Calculated properties

## AuCu2Ca6 (Immm)
DFT (r2SCAN) results
calcium 3d density of states at the Fermi energy per eV per calcium atom: 0.70
copper 3d density of states at the Fermi energy per eV per copper atom: 0.053
gold 5d density of states at the Fermi energy per eV per gold atom: 0.036

## AlIr2CaSi (P4/nmm)
DFT (r2SCAN) results
calcium 3d density of states at the Fermi energy per eV per calcium atom: 0.21
iridium 5d density of states at the Fermi energy per eV per iridium atom: 0.25
aluminum 3p density of states at the Fermi energy per eV per aluminum atom: 0.30
silicon 3p density of states at the Fermi energy per eV per silicon atom: 0.19

## La2Pd4SbAs3 (P-4m2)
DFT (r2SCAN) results
lanthanum 5d density of states at the Fermi energy per eV per lanthanum atom: 0.46
lanthanum 4f density of states at the Fermi energy per eV per lanthanum atom: 0.11
palladium 4d density of states at the Fermi energy per eV per palladium atom: 0.32
antimony 5s density of states at the Fermi energy per eV per antimony atom: 0.040
antimony 5p density of states at the Fermi energy per eV per antimony atom: 0.32
arsenic 4s density of states at the Fermi energy per eV per arsenic atom: 0.043

## ZnIr5 (P4/mmm)
DFT (r2SCAN) results
iridium 5d density of states at the Fermi energy per eV per iridium atom: 1.00
zinc 3d density of states at the Fermi energy per eV per zinc atom: 0.030

## hexagonal GaNiMn (P6_3/mmc)
DFT (r2SCAN) results
manganese 3d density of states at the Fermi energy per eV per manganese atom: 0.30
nickel 3d density of states at the Fermi energy per eV per nickel atom: 0.40
gallium 4s density of states at the Fermi energy per eV per gallium atom: 0.039
gallium 4p density of states at the Fermi energy per eV per gallium atom: 0.31

## Dy4Ni10Ga21 (C2/m)
DFT (r2SCAN) results
dysprosium 5d density of states at the Fermi energy per eV per dysprosium atom: 0.38
nickel 3d density of states at the Fermi energy per eV per nickel atom: 0.33
gallium 4s density of states at the Fermi energy per eV per gallium atom: 0.038
gallium 4p density of states at the Fermi energy per eV per gallium atom: 0.18

## RuV8Nb3 (R3m)
DFT (r2SCAN) results
niobium 4d density of states at the Fermi energy per eV per niobium atom: 0.42
vanadium 3d density of states at the Fermi energy per eV per vanadium atom: 0.54
ruthenium 4d density of states at the Fermi energy per eV per ruthenium atom: 0.59

## Rh6NiW (C2/m)
DFT (r2SCAN) results
tungsten 5d density of states at the Fermi energy per eV per tungsten atom: 0.64
nickel 3d density of states at the Fermi energy per eV per nickel atom: 1.43
rhodium 4d density of states at the Fermi energy per eV per rhodium atom: 1.09

## Ag6SiO8Se (I4_1/amd)
DFT (r2SCAN) results
silver 4d density of states at the Fermi energy per eV per silver atom: 0.020
silicon 3p density of states at the Fermi energy per eV per silicon atom: 0.00
selenium 4p density of states at the Fermi energy per eV per selenium atom: 0.00
oxygen 2p density of states at the Fermi energy per eV per oxygen atom: 0.014

## AlCo8Zr3 (R3m)
DFT (r2SCAN) results
zirconium 4d density of states at the Fermi energy per eV per zirconium atom: 0.54
cobalt 3d density of states at the Fermi energy per eV per cobalt atom: 1.00
aluminum 3p density of states at the Fermi energy per eV per aluminum atom: 0.37

## AuSc2YO (P4/mmm)
DFT (r2SCAN) results
yttrium 4d density of states at the Fermi energy per eV per yttrium atom: 0.77
scandium 3d density of states at the Fermi energy per eV per scandium atom: 1.04
gold 5d density of states at the Fermi energy per eV per gold atom: 0.12
oxygen 2p density of states at the Fermi energy per eV per oxygen atom: 0.010

## Sn3Au2Sc3 (P-62m)
DFT (r2SCAN) results
scandium 3d density of states at the Fermi energy per eV per scandium atom: 0.91
gold 5d density of states at the Fermi energy per eV per gold atom: 0.10
tin 5s density of states at the Fermi energy per eV per tin atom: 0.035
tin 5p density of states at the Fermi energy per eV per tin atom: 0.28

## CaSc4Ag5 (P4/mmm)
DFT (r2SCAN) results
calcium 3d density of states at the Fermi energy per eV per calcium atom: 0.53
scandium 3d density of states at the Fermi energy per eV per scandium atom: 0.93
silver 4d density of states at the Fermi energy per eV per silver atom: 0.056

## Al3Pd2Ti3 (Immm)
DFT (r2SCAN) results
titanium 3d density of states at the Fermi energy per eV per titanium atom: 0.90
palladium 4d density of states at the Fermi energy per eV per palladium atom: 0.30
aluminum 3p density of states at the Fermi energy per eV per aluminum atom: 0.19

## IrZr6P2 (P-62m)
DFT (r2SCAN) results
zirconium 4d density of states at the Fermi energy per eV per zirconium atom: 1.11
iridium 5d density of states at the Fermi energy per eV per iridium atom: 0.40
phosphorus 3p density of states at the Fermi energy per eV per phosphorus atom: 0.099

## In2CuAsS2 (I-4m2)
DFT (r2SCAN) results
copper 3d density of states at the Fermi energy per eV per copper atom: 0.012
indium 5s density of states at the Fermi energy per eV per indium atom: 0.00
indium 5p density of states at the Fermi energy per eV per indium atom: 0.00
arsenic 4s density of states at the Fermi energy per eV per arsenic atom: 0.00
arsenic 4p density of states at the Fermi energy per eV per arsenic atom: 0.003
sulfur 3p density of states at the Fermi energy per eV per sulfur atom: 0.004

## Ru4Sr3Ge4 (I-43m)
DFT (r2SCAN) results
strontium 4d density of states at the Fermi energy per eV per strontium atom: 0.21
ruthenium 4d density of states at the Fermi energy per eV per ruthenium atom: 0.58
germanium 4s density of states at the Fermi energy per eV per germanium atom: 0.033
germanium 4p density of states at the Fermi energy per eV per germanium atom: 0.18

## Pd15YSb4 (P4/mmm)
DFT (r2SCAN) results
yttrium 4d density of states at the Fermi energy per eV per yttrium atom: 0.20
palladium 4d density of states at the Fermi energy per eV per palladium atom: 0.37
antimony 5s density of states at the Fermi energy per eV per antimony atom: 0.040
antimony 5p density of states at the Fermi energy per eV per antimony atom: 0.75

## Pt3Ni (C2/m)
DFT (r2SCAN) results
nickel 3d density of states at the Fermi energy per eV per nickel atom: 0.58
platinum 5d density of states at the Fermi energy per eV per platinum atom: 0.86

## TiP-type HfP
DFT (r2SCAN) results
hafnium 5d density of states at the Fermi energy per eV per hafnium atom: 0.45
phosphorus 3p density of states at the Fermi energy per eV per phosphorus atom: 0.047

## V4GeSiC2 (P-6m2)
DFT (r2SCAN) results
vanadium 3d density of states at the Fermi energy per eV per vanadium atom: 0.99
germanium 4s density of states at the Fermi energy per eV per germanium atom: 0.052
germanium 4p density of states at the Fermi energy per eV per germanium atom: 0.17
silicon 3p density of states at the Fermi energy per eV per silicon atom: 0.18
carbon 2p density of states at the Fermi energy per eV per carbon atom: 0.060

## SnPt14Pd (Amm2)
DFT (r2SCAN) results
palladium 4d density of states at the Fermi energy per eV per palladium atom: 1.21
platinum 5d density of states at the Fermi energy per eV per platinum atom: 1.55
tin 5s density of states at the Fermi energy per eV per tin atom: 0.099
tin 5p density of states at the Fermi energy per eV per tin atom: 0.15

## Al2Ga2In (P4/mbm)
DFT (r2SCAN) results
indium 5s density of states at the Fermi energy per eV per indium atom: 0.098
indium 5p density of states at the Fermi energy per eV per indium atom: 0.33
gallium 4s density of states at the Fermi energy per eV per gallium atom: 0.11
gallium 4p density of states at the Fermi energy per eV per gallium atom: 0.25
aluminum 3p density of states at the Fermi energy per eV per aluminum atom: 0.27

## ULaS3 (Pnma)
DFT (r2SCAN) results
lanthanum 5d density of states at the Fermi energy per eV per lanthanum atom: 0.14
lanthanum 4f density of states at the Fermi energy per eV per lanthanum atom: 0.033
uranium 6d density of states at the Fermi energy per eV per uranium atom: 0.084
uranium 5f density of states at the Fermi energy per eV per uranium atom: 0.45
sulfur 3p density of states at the Fermi energy per eV per sulfur atom: 0.021

## CuZrSc2O (P4/mmm)
DFT (r2SCAN) results
scandium 3d density of states at the Fermi energy per eV per scandium atom: 0.56
zirconium 4d density of states at the Fermi energy per eV per zirconium atom: 0.72
copper 3d density of states at the Fermi energy per eV per copper atom: 0.17
oxygen 2p density of states at the Fermi energy per eV per oxygen atom: 0.022

## BaAg2AsSe4 (I222)
r2SCAN+rVV10 results
silver 4d density of states at the Fermi energy per eV per silver atom: 0.10
barium 5d density of states at the Fermi energy per eV per barium atom: 0.15
arsenic 4s density of states at the Fermi energy per eV per arsenic atom: 0.63
arsenic 4p density of states at the Fermi energy per eV per arsenic atom: 0.037
selenium 4p density of states at the Fermi energy per eV per selenium atom: 0.71

## Ba2Ca8Mg (P4/mmm)
DFT (r2SCAN) results
barium 5d density of states at the Fermi energy per eV per barium atom: 1.31
calcium 3d density of states at the Fermi energy per eV per calcium atom: 0.61

## TiMn5Co6 (Immm)
DFT (r2SCAN) results
titanium 3d density of states at the Fermi energy per eV per titanium atom: 0.14
manganese 3d density of states at the Fermi energy per eV per manganese atom: 0.58
cobalt 3d density of states at the Fermi energy per eV per cobalt atom: 0.51

## Au2AgGe (P4/mmm)
DFT (r2SCAN) results
gold 5d density of states at the Fermi energy per eV per gold atom: 0.087
silver 4d density of states at the Fermi energy per eV per silver atom: 0.051
germanium 4s density of states at the Fermi energy per eV per germanium atom: 0.066
germanium 4p density of states at the Fermi energy per eV per germanium atom: 0.44

## AlPt6Ca2B (R-3m)
DFT (r2SCAN) results
calcium 3d density of states at the Fermi energy per eV per calcium atom: 0.16
platinum 5d density of states at the Fermi energy per eV per platinum atom: 0.27
aluminum 3p density of states at the Fermi energy per eV per aluminum atom: 0.47
boron 2p density of states at the Fermi energy per eV per boron atom: 0.37

## BaSr2Ag2Sn2 (R-3m)
DFT (r2SCAN) results
barium 5d density of states at the Fermi energy per eV per barium atom: 0.12
strontium 4d density of states at the Fermi energy per eV per strontium atom: 0.17
silver 4d density of states at the Fermi energy per eV per silver atom: 0.012
tin 5s density of states at the Fermi energy per eV per tin atom: 0.004
tin 5p density of states at the Fermi energy per eV per tin atom: 0.091

## IrRh3Ca2As4 (P-4m2)
DFT (r2SCAN) results
calcium 3d density of states at the Fermi energy per eV per calcium atom: 0.26
rhodium 4d density of states at the Fermi energy per eV per rhodium atom: 0.50
iridium 5d density of states at the Fermi energy per eV per iridium atom: 0.54
arsenic 4s density of states at the Fermi energy per eV per arsenic atom: 0.055
arsenic 4p density of states at the Fermi energy per eV per arsenic atom: 0.30